Relaxed structures from a DFT study of Se on Si's site at the 90° Shockley partial in Si (Fd-3m)

They can include metastable forms and reference structures, such as a clean host or a free molecule. Learned potentials proposed many of the starting structures, and made any amorphous part.

The defect in the dipole's cell (SeSi575), relaxed in r2SCAN:
576
Lattice="18.8602 -18.9094 0.0129 21.0645 18.9094 -0.0214 0 0 15.3992" pbc="T T T"
Si 19.65 -16.152 0.025
Si 21.835 -15.344 0.022
Si 15.058 -13.028 0.012
Si 21.74 -12.986 0.015
Si 17.28 -12.217 0.015
Si 23.924 -12.152 0.013
Si 17.256 -9.853 0.012
Si 23.905 -9.808 0.009
Si 19.483 -9.058 0.01
Si 19.521 -6.697 0.01
Si 8.262 -5.889 0.01
Si 15.065 -5.916 0.005
Si 21.751 -5.9 0.007
Si 28.359 -5.898 0.018
Si 34.861 -3.682 0.017
Si 15.168 -3.545 0.003
Si 21.861 -3.542 0.006
Si 28.432 -3.545 0.019
Si 3.691 -2.752 0.022
Si 17.441 -2.767 0.004
Si 24.097 -2.743 -0.003
Si 17.735 -0.415 0.012
Si 1.1 0.396 0.036
Si 19.973 0.391 -0.006
Si 20.232 2.743 0.006
Si 26.873 2.718 -0.002
Si 7.34 2.793 0.003
Si 13.735 2.893 0.018
Si 22.472 3.548 0.008
Si 36.264 3.524 0.022
Si 15.942 3.604 0.007
Si 16.005 5.94 0.01
Si 22.593 5.906 0.004
Si 29.291 5.93 0.043
Si 18.216 6.704 0.003
Si 24.831 6.694 0.009
Si 18.246 9.048 0.007
Si 11.642 9.071 -0.01
Si 24.878 9.059 0.004
Si 13.847 9.832 0.025
Si 20.453 9.844 0
Si 27.11 9.85 0.017
Si 20.43 12.197 0
Si 27.099 12.219 0.002
Si 16.044 12.905 0.002
Si 22.635 12.996 -0.003
Si 22.551 15.353 -0.003
Si 18.151 16.102 0.001
Si 30.648 -2.782 0.129
Si 3.363 -0.394 0.084
Si 7.637 0.43 0.072
Si 34.1 2.604 0.067
Si 29.075 3.59 0.129
Si 13.834 12.166 0.057
Si 13.348 0.609 0.264
Si 31.26 -0.527 0.596
Si 11.135 0.616 1.257
Si 33.406 -0.638 1.687
Si 11.724 -3.436 1.804
Si 10.572 2.868 1.76
Si 18.42 -12.992 1.94
Si 25.024 -12.952 1.924
Si 13.89 -12.276 1.936
Si 20.627 -12.197 1.937
Si 13.888 -9.882 1.928
Si 20.598 -9.841 1.933
Si 27.188 -9.808 1.906
Si 9.429 -9.065 1.935
Si 16.128 -9.076 1.939
Si 29.405 -9.081 1.924
Si 22.807 -9.036 1.934
Si 29.405 -6.759 1.929
Si 9.439 -6.655 1.925
Si 16.167 -6.698 1.941
Si 22.842 -6.686 1.931
Si 18.414 -5.914 1.937
Si 25.058 -5.898 1.923
Si 11.689 -5.839 1.867
Si 18.522 -3.55 1.94
Si 25.158 -3.545 1.922
Si 33.774 -2.926 1.94
Si 20.774 -2.755 1.929
Si 27.378 -2.771 1.946
Si 14.06 -2.711 1.908
Si 21.042 -0.404 1.914
Si 27.636 -0.415 1.877
Si 23.31 0.393 1.867
Si 37.76 0.394 1.942
Si 23.56 2.746 1.933
Si 4.081 2.765 1.938
Si 16.951 2.751 1.937
Si 32.739 3.36 1.912
Si 19.174 3.541 1.935
Si 6.23 3.614 1.907
Si 12.703 3.731 1.921
Si 32.714 5.774 1.914
Si 19.283 5.895 1.93
Si 25.949 5.89 1.929
Si 12.726 6.04 1.931
Si 14.939 6.742 1.935
Si 21.504 6.698 1.93
Si 8.34 6.778 1.862
Si 14.948 9.07 1.947
Si 21.548 9.056 1.929
Si 28.245 9.064 1.948
Si 17.154 9.832 1.935
Si 23.77 9.854 1.928
Si 17.132 12.168 1.941
Si 23.757 12.217 1.926
Si 19.321 12.975 1.929
Si 25.979 13.019 1.928
Si 19.24 15.322 1.93
Si 21.419 16.139 1.924
Si 21.121 18.498 1.943
Si 16.351 -16.16 1.961
Si 18.542 -15.347 1.956
Si 31.594 -5.986 2.011
Si 4.842 -3.527 1.951
Si 7.068 -2.706 1.958
Si 14.528 -0.38 2.009
Si 4.493 0.419 2.003
Si 16.744 0.395 1.961
Si 30.359 2.661 1.956
Si 25.827 3.517 1.95
Si 28.201 6.681 1.988
Si 31.583 -3.656 2.074
Si 6.804 -0.338 2.108
Si 29.849 0.345 2.262
Si 11.236 -0.347 3.462
Si 34.286 0.327 3.692
Si 9.466 3.69 3.696
Si 26.091 -9.058 3.839
Si 12.775 -9.046 3.846
Si 26.1 -6.729 3.849
Si 12.794 -6.645 3.824
Si 21.859 -3.548 3.85
Si 24.088 -2.753 3.844
Si 10.667 -2.656 3.753
Si 24.305 -0.399 3.82
Si 36.594 -0.426 3.796
Si 26.526 0.377 3.768
Si 33.977 2.689 3.832
Si 13.672 2.78 3.827
Si 36.206 3.52 3.839
Si 9.446 6.015 3.765
Si 24.898 9.072 3.848
Si 27.144 12.268 3.85
Si 22.624 12.989 3.848
Si 22.535 15.343 3.847
Si 18.124 16.136 3.843
Si 19.659 -16.145 3.881
Si 21.841 -15.338 3.877
Si 15.06 -13.023 3.86
Si 21.734 -12.988 3.864
Si 17.284 -12.221 3.863
Si 23.926 -12.187 3.859
Si 10.545 -9.886 3.86
Si 17.261 -9.856 3.86
Si 23.892 -9.843 3.856
Si 19.487 -9.063 3.859
Si 19.525 -6.703 3.857
Si 28.315 -6.023 3.853
Si 15.056 -5.88 3.864
Si 21.751 -5.903 3.855
Si 8.329 -5.813 3.861
Si 28.346 -3.713 3.86
Si 34.836 -3.626 3.892
Si 15.131 -3.502 3.87
Si 8.321 -3.395 3.853
Si 3.667 -2.757 3.866
Si 17.425 -2.75 3.867
Si 3.356 -0.398 3.877
Si 17.72 -0.4 3.923
Si 1.13 0.409 3.86
Si 13.43 0.42 3.901
Si 19.991 0.39 3.874
Si 20.243 2.743 3.86
Si 26.965 2.708 3.865
Si 7.295 2.896 3.86
Si 29.308 3.43 3.938
Si 22.483 3.544 3.857
Si 15.884 3.553 3.855
Si 29.342 5.83 3.905
Si 15.979 5.905 3.859
Si 22.606 5.906 3.85
Si 31.604 6.617 3.85
Si 18.195 6.68 3.853
Si 24.848 6.698 3.85
Si 11.637 6.782 3.852
Si 18.235 9.026 3.853
Si 11.635 9.103 3.858
Si 13.851 9.832 3.876
Si 20.439 9.835 3.852
Si 27.135 9.883 3.862
Si 13.838 12.158 3.906
Si 20.421 12.189 3.853
Si 16.028 12.945 3.867
Si 30.481 -2.849 4.018
Si 7.713 0.607 4.123
Si 29.93 -0.592 4.504
Si 9.914 0.608 5.125
Si 27.715 -0.592 5.517
Si 10.442 2.855 5.628
Si 11.715 -3.444 5.739
Si 33.433 -0.433 5.72
Si 37.716 0.39 5.713
Si 8.354 6.758 5.715
Si 21.121 18.51 5.749
Si 16.294 -16.164 5.796
Si 18.504 -15.36 5.798
Si 18.409 -13.001 5.794
Si 25.022 -12.937 5.798
Si 13.936 -12.219 5.787
Si 20.619 -12.208 5.791
Si 20.587 -9.851 5.788
Si 13.913 -9.843 5.772
Si 27.194 -9.817 5.761
Si 9.429 -9.058 5.789
Si 16.149 -9.057 5.784
Si 22.796 -9.055 5.781
Si 29.399 -9.052 5.795
Si 9.438 -6.656 5.785
Si 16.183 -6.689 5.779
Si 22.824 -6.708 5.782
Si 29.401 -6.728 5.803
Si 31.604 -5.983 5.845
Si 18.429 -5.91 5.782
Si 25.035 -5.932 5.776
Si 11.685 -5.843 5.764
Si 18.539 -3.551 5.78
Si 25.105 -3.595 5.777
Si 4.828 -3.537 5.78
Si 27.316 -2.877 5.767
Si 20.791 -2.754 5.779
Si 33.719 -2.797 5.787
Si 7.042 -2.711 5.772
Si 14.021 -2.704 5.819
Si 21.07 -0.405 5.79
Si 4.339 0.413 5.825
Si 16.585 0.4 5.847
Si 23.31 0.403 5.77
Si 16.929 2.745 5.783
Si 4.088 2.777 5.788
Si 23.583 2.754 5.775
Si 19.157 3.533 5.774
Si 25.858 3.534 5.772
Si 32.853 3.496 5.795
Si 6.241 3.637 5.804
Si 12.652 3.588 5.755
Si 12.694 5.935 5.763
Si 19.277 5.889 5.775
Si 25.957 5.901 5.774
Si 32.778 5.869 5.777
Si 14.905 6.702 5.783
Si 21.499 6.691 5.77
Si 28.214 6.673 5.798
Si 14.929 9.044 5.797
Si 21.546 9.049 5.771
Si 28.25 9.059 5.78
Si 17.142 9.807 5.776
Si 23.767 9.846 5.769
Si 17.128 12.145 5.773
Si 23.753 12.208 5.767
Si 19.311 12.983 5.772
Si 25.97 13.014 5.766
Si 19.231 15.339 5.769
Si 21.416 16.147 5.769
Si 31.584 -3.657 5.902
Si 6.543 -0.374 5.885
Si 14.263 -0.341 5.948
Si 30.621 2.684 5.873
Si 31.244 0.378 6.174
Si 9.822 -0.376 7.309
Si 26.79 0.343 7.544
Si 10.418 -2.686 7.597
Si 24.465 -0.404 7.641
Si 34.533 0.361 7.611
Si 9.464 3.682 7.588
Si 9.438 6.006 7.643
Si 19.644 -16.15 7.722
Si 21.832 -15.344 7.722
Si 15.063 -13.011 7.722
Si 21.736 -12.987 7.717
Si 17.286 -12.211 7.722
Si 23.921 -12.154 7.715
Si 10.547 -9.878 7.719
Si 17.259 -9.845 7.716
Si 23.9 -9.812 7.71
Si 12.784 -9.067 7.702
Si 19.486 -9.055 7.714
Si 26.107 -9.026 7.687
Si 12.816 -6.68 7.677
Si 19.523 -6.694 7.713
Si 26.135 -6.685 7.702
Si 8.267 -5.891 7.711
Si 15.072 -5.906 7.707
Si 21.753 -5.9 7.71
Si 28.347 -5.914 7.725
Si 28.399 -3.566 7.733
Si 34.827 -3.65 7.678
Si 8.197 -3.515 7.701
Si 15.172 -3.539 7.705
Si 21.864 -3.541 7.71
Si 17.446 -2.763 7.705
Si 3.692 -2.749 7.719
Si 24.101 -2.746 7.702
Si 17.74 -0.413 7.713
Si 36.744 -0.42 7.667
Si 1.106 0.4 7.728
Si 19.98 0.39 7.695
Si 20.229 2.742 7.695
Si 27.001 2.706 7.661
Si 33.998 2.689 7.735
Si 7.343 2.794 7.704
Si 13.732 2.893 7.717
Si 29.31 3.45 7.739
Si 22.466 3.547 7.682
Si 36.215 3.533 7.718
Si 15.938 3.605 7.706
Si 29.345 5.846 7.709
Si 16.002 5.941 7.707
Si 22.593 5.905 7.693
Si 31.604 6.629 7.704
Si 11.641 6.75 7.684
Si 18.214 6.702 7.7
Si 24.832 6.695 7.688
Si 18.246 9.045 7.7
Si 11.64 9.074 7.693
Si 24.88 9.06 7.693
Si 13.845 9.836 7.725
Si 20.45 9.846 7.695
Si 27.109 9.862 7.689
Si 20.429 12.2 7.692
Si 27.099 12.228 7.689
Si 16.03 12.928 7.685
Si 22.634 12.999 7.692
Si 22.552 15.356 7.691
Si 18.12 16.125 7.691
Si 3.367 -0.391 7.781
Si 7.641 0.431 7.773
Si 13.828 12.171 7.759
Si 30.611 -2.828 7.87
Si 13.348 0.609 7.964
Si 31.152 -0.58 8.38
Si 11.136 0.616 8.957
Si 33.369 -0.643 9.36
Si 11.725 -3.436 9.508
Si 10.573 2.868 9.461
Si 16.329 -16.164 9.649
Si 18.526 -15.35 9.649
Si 18.416 -12.995 9.645
Si 25.025 -12.951 9.624
Si 13.886 -12.278 9.649
Si 20.624 -12.198 9.641
Si 13.887 -9.883 9.636
Si 20.597 -9.842 9.637
Si 27.189 -9.806 9.609
Si 9.43 -9.063 9.65
Si 16.127 -9.076 9.644
Si 29.404 -9.078 9.629
Si 22.806 -9.036 9.637
Si 29.407 -6.756 9.638
Si 9.44 -6.653 9.635
Si 16.167 -6.699 9.644
Si 22.842 -6.686 9.635
Si 18.414 -5.914 9.64
Si 25.059 -5.896 9.629
Si 11.69 -5.838 9.573
Si 4.842 -3.527 9.647
Si 18.522 -3.55 9.641
Si 25.158 -3.544 9.632
Si 33.772 -2.928 9.622
Si 20.775 -2.755 9.631
Si 14.061 -2.711 9.61
Si 21.052 -0.404 9.616
Si 27.638 -0.41 9.593
Si 23.326 0.391 9.567
Si 37.749 0.392 9.606
Si 23.555 2.747 9.592
Si 4.081 2.765 9.635
Si 16.951 2.752 9.634
Si 19.174 3.541 9.627
Si 25.817 3.52 9.559
Si 6.23 3.615 9.607
Si 12.704 3.731 9.623
Si 32.708 5.777 9.634
Si 19.283 5.895 9.625
Si 25.946 5.895 9.6
Si 12.727 6.039 9.631
Si 14.94 6.74 9.633
Si 21.504 6.698 9.62
Si 28.19 6.711 9.595
Si 8.341 6.779 9.564
Si 14.95 9.068 9.643
Si 21.549 9.056 9.621
Si 28.239 9.085 9.607
Si 17.155 9.832 9.623
Si 23.77 9.854 9.618
Si 17.132 12.169 9.616
Si 23.757 12.217 9.62
Si 19.32 12.977 9.618
Si 25.979 13.018 9.621
Si 19.237 15.324 9.607
Si 21.416 16.14 9.613
Si 21.113 18.499 9.621
Si 31.598 -5.992 9.725
Si 27.378 -2.765 9.665
Si 7.068 -2.706 9.656
Si 14.529 -0.38 9.71
Si 4.494 0.419 9.702
Si 16.745 0.395 9.66
Si 32.72 3.363 9.671
Si 31.586 -3.665 9.806
Si 6.805 -0.338 9.807
Si 30.337 2.683 9.759
Si 29.827 0.373 10.056
Si 11.235 -0.346 11.163
Si 34.334 0.247 11.363
Si 9.466 3.688 11.396
Si 26.101 -9.042 11.541
Si 12.789 -6.658 11.53
Si 10.665 -2.655 11.454
Si 24.086 -2.749 11.55
Si 36.632 -0.451 11.472
Si 24.316 -0.397 11.531
Si 1.123 0.405 11.546
Si 26.545 0.377 11.492
Si 34.009 2.586 11.529
Si 26.821 2.734 11.522
Si 13.676 2.781 11.528
Si 22.486 3.545 11.534
Si 36.209 3.493 11.549
Si 29.018 3.65 11.49
Si 22.604 5.908 11.541
Si 9.446 6.014 11.465
Si 29.269 5.971 11.548
Si 18.199 6.682 11.55
Si 24.845 6.7 11.532
Si 18.236 9.03 11.547
Si 24.896 9.073 11.539
Si 20.442 9.833 11.548
Si 27.133 9.882 11.544
Si 20.421 12.186 11.544
Si 27.142 12.267 11.543
Si 22.625 12.986 11.544
Si 22.533 15.341 11.54
Si 18.148 16.116 11.535
Si 19.658 -16.147 11.571
Si 21.84 -15.337 11.572
Si 15.042 -13.052 11.571
Si 21.738 -12.985 11.564
Si 17.269 -12.235 11.569
Si 23.93 -12.181 11.559
Si 10.539 -9.922 11.578
Si 17.253 -9.87 11.564
Si 23.901 -9.834 11.557
Si 12.762 -9.066 11.555
Si 19.48 -9.069 11.562
Si 19.521 -6.708 11.559
Si 26.12 -6.707 11.553
Si 28.336 -5.982 11.56
Si 15.049 -5.889 11.566
Si 21.748 -5.904 11.558
Si 8.325 -5.81 11.564
Si 28.393 -3.661 11.575
Si 34.865 -3.659 11.558
Si 15.128 -3.508 11.571
Si 21.857 -3.549 11.554
Si 8.318 -3.393 11.555
Si 3.666 -2.762 11.563
Si 17.421 -2.753 11.567
Si 3.352 -0.402 11.57
Si 17.719 -0.401 11.621
Si 13.43 0.421 11.601
Si 19.99 0.39 11.571
Si 20.245 2.743 11.55
Si 7.295 2.896 11.559
Si 15.89 3.552 11.556
Si 15.982 5.905 11.557
Si 31.587 6.562 11.583
Si 11.638 6.779 11.552
Si 11.637 9.1 11.558
Si 13.855 9.82 11.576
Si 13.848 12.142 11.608
Si 16.041 12.92 11.55
Si 30.53 -2.762 11.746
Si 7.71 0.606 11.824
Si 30.081 -0.456 12.307
Si 9.912 0.608 12.825
Si 27.798 -0.526 13.251
Si 10.442 2.854 13.328
Si 11.713 -3.445 13.439
Si 33.616 -0.585 13.429
Si 37.73 0.374 13.408
Si 8.355 6.758 13.414
Si 21.132 18.505 13.444
Si 16.317 -16.179 13.494
Si 18.518 -15.365 13.495
Si 18.412 -13.006 13.492
Si 25.023 -12.937 13.497
Si 13.842 -12.342 13.489
Si 20.621 -12.206 13.49
Si 13.869 -9.927 13.473
Si 20.592 -9.849 13.487
Si 27.197 -9.817 13.46
Si 9.422 -9.063 13.49
Si 16.113 -9.102 13.483
Si 29.401 -9.052 13.493
Si 22.802 -9.046 13.48
Si 9.435 -6.659 13.486
Si 16.163 -6.722 13.479
Si 22.835 -6.697 13.482
Si 29.409 -6.728 13.501
Si 31.613 -5.99 13.54
Si 18.412 -5.928 13.481
Si 25.048 -5.91 13.475
Si 11.681 -5.845 13.464
Si 18.527 -3.564 13.479
Si 25.131 -3.567 13.476
Si 4.825 -3.545 13.48
Si 33.793 -2.909 13.492
Si 20.779 -2.76 13.478
Si 27.345 -2.819 13.469
Si 7.036 -2.71 13.471
Si 14.019 -2.704 13.518
Si 21.059 -0.409 13.488
Si 4.33 0.411 13.523
Si 16.585 0.401 13.545
Si 23.297 0.403 13.469
Si 16.938 2.746 13.483
Si 4.084 2.775 13.485
Si 23.544 2.758 13.476
Se 30.034 2.923 13.48
Si 32.823 3.008 13.541
Si 19.17 3.535 13.474
Si 6.238 3.636 13.502
Si 12.653 3.586 13.454
Si 25.794 3.556 13.473
Si 32.685 5.576 13.486
Si 12.697 5.932 13.462
Si 19.281 5.893 13.475
Si 25.928 5.919 13.474
Si 14.908 6.697 13.484
Si 21.506 6.689 13.47
Si 28.173 6.716 13.5
Si 14.934 9.037 13.499
Si 21.548 9.048 13.471
Si 28.233 9.086 13.484
Si 17.146 9.804 13.476
Si 23.771 9.841 13.469
Si 17.134 12.141 13.473
Si 23.751 12.204 13.467
Si 19.319 12.97 13.471
Si 25.971 13.003 13.469
Si 19.244 15.322 13.467
Si 21.424 16.142 13.468
Si 31.618 -3.666 13.591
Si 6.536 -0.374 13.584
Si 14.263 -0.341 13.647
Si 31.642 0.529 13.844
Si 9.819 -0.375 15.008
Si 26.77 0.351 15.247
Si 10.415 -2.686 15.296
Si 24.449 -0.4 15.341
Si 34.632 0.289 15.345
Si 9.462 3.681 15.287
Si 9.438 6.005 15.341
Si 10.54 -9.916 15.403
Si 12.771 -9.087 15.393
Si 26.113 -9.019 15.384
Si 12.81 -6.694 15.371
Si 26.145 -6.675 15.397
Si 8.193 -3.514 15.399
Si 36.823 -0.448 15.39
Si 31.591 6.571 15.377
Si 11.641 6.747 15.382
